According to HSE03, PtIr₃ (space group R-3m, #166) has a DOS within ~0.2 eV of E_F of 0.820 states/eV per atom and an average electron speed at the Fermi level of 6.494 10⁵ m/s. According to HSE06+D3(BJ), a freestanding sheet of UO₂F₂ (space group R-3m, #166) (4 layers) has an ionization potential of 10.27 eV. According to DFT (PBEsol), IrFeTi₂ (space group P4/mmm, #123) has an elastic stiffness constant C12 of 133.1 GPa, an elastic stiffness constant C13 of 171.2 GPa, an elastic stiffness constant C33 of 313.1 GPa, an elastic stiffness constant C44 of 79.57 GPa, a maximum local spin moment of 0.930 μB and a Voigt-Reuss-Hill Poisson ratio ν_VRH of 0.328. According to DFT (r2SCAN), a neutral Tl-on-Y antisite in TlHgYMg (space group F-43m, #216) (32-atom cell) has an average outward displacement of the defect's nearest neighbors of 0.012 Å and a maximum host-atom displacement of 0.042 Å. At the DFT (PBEsol) level, a neutral Sb-on-S antisite in Sc4Sb2PS (space group P2/m) (32-atom cell) shows a DOS within ~0.4 eV of E_F of 0.347 states/eV per atom. At the DFT (r2SCAN) level, a sheet of HfVS2Te2 (space group P2/m) (1 layer) (remark: doubtful: it includes the strain energy of another functional's geometry) shows a formation energy from the elements of -0.96 eV per atom. According to rSCAN, In2AlGaSe3Te (space group Pm) (remark: doubtful: it includes the strain energy of another functional's geometry) has a mixing energy relative to In₂Ga₂Se₃Te and In₂Al₂Se₃Te in the Pm structure of -3.687 meV/atom. At the DFT (r2SCAN) level, a neutral C interstitial in BaPdCuSb2 (space group P4/nmm) (30-atom cell) shows a maximum host-atom displacement of 0.284 Å. At the DFT (r2SCAN) level, N replacing O (next to 1 Ga and 1 Nb) in NbGaBa₂O₆ (space group P4/mmm, #123) (1 in 24) shows a total spin moment per cell of 1 μB and a maximum local spin moment of 0.425 μB. According to optB88-vdW, Sn substituting for Mg in Mg3La4 (space group Cmmm) (1 in 12) has a DOS within ~0.4 eV of E_F of 1.405 states/eV per atom. According to MS2, Cs4H2FBr (space group Pmmm) (remark: doubtful: it includes the strain energy of another functional's geometry) has a formation energy from the elements of -1.24 eV per atom. According to mTASK, the (001) surface of MgS2 (space group Pa-3) (12.1 Å film) has a computed bandgap of 3.74 eV. According to OFR2, a neutral vacancy on the B sublattice (5-fold site) in Co₄TaYB₄ (space group P4/mmm, #123) (40-atom cell) has a DOS within ~0.4 eV of E_F of 0.582 states/eV per atom. At the hybrid DFT (HSE06) level, a (1 0 0)-oriented surface of tetragonal perovskite SrCsCl₃ (11.6 Å film) shows a computed bandgap of 5.90 eV. At the optPBE-vdW level, a (0 1 0)-oriented surface of RhMg₂Ca (space group Pnma, #62) (7.8 Å film) (remark: doubtful: it includes the strain energy of another functional's geometry) shows a surface formation energy of 0.86 J m⁻². At the DFT (PBEsol) level, ZnIrLa (space group P-6m2, #187) shows an elastic stiffness constant C44 of 28.13 GPa.